Calculated properties

Calculations on a Ga atom (bonded to 4 O; 3.50 Å from the defect) at an O vacancy holding one H (charge -1; as H on metal; the missing O was bonded to 2 Ga and 1 Zn; nearest metals Ga at 1.8 Å, Ga at 1.9 Å, Zn at 2.4 Å, Zn at 3.1 Å and Zn at 3.3 Å) in underdense amorphous InGaZnO4 of density 5.24 g/cm³ with HSE06 on r2SCAN geometries (remark: such values missed their lab check; a learned potential made the glass; metals trap two of the electrons, and in HSE06 such forms are almost never as stable as charge +1) yield a ⁷¹Ga quadrupolar coupling constant C_Q of -9.1 MHz.